Simulation summary

With r2SCAN+rVV10, we obtain for (001)-oriented polar orthorhombic Hf0.5Zr0.5O2 (space group Pca2_1) between short-circuited (110)-oriented tungsten electrodes (8 cation planes thick, ordered alloy, bcc W strained to fit the film, abrupt single-domain model, polarization counted from cubic fluorite, with Sr in place of all the outermost cations and 1 O removed for each outermost cation at its top interface, polarized away from the top interface) (remark: not checked against measurements) an out-of-plane polarization change ΔPz from cubic fluorite to the film-center structure at zero field of 63.1 μC/cm2, an electric flux density at the center of the film of 65.9 μC/cm2, an out-of-plane lattice strain in the center of the film relative to bulk under the same in-plane strain of -0.3 % and an average out-of-plane polar displacement of cations relative to anions in the bulk of 0.29 angstrom.